{"compound": "Ta2W5", "space_group": "C2/m", "method": "r²SCAN", "d_avg (W site to first-shell neighbours) [angstrom]": 2.870}